CaZn2Si2 (I4/mmm), Al_Si center, sublattice concentration 1/10 by DFT (PBEsol) → energy of substitution 0.10 eV